DFT results

We ran DFT-LDA on a (1 0 0)-oriented surface of orthorhombic MgSiSr (#62) (3.9 Å film) (remark: doubtful: it includes the strain energy of another functional's geometry) and found that its surface energy is 1.00 J/m^2.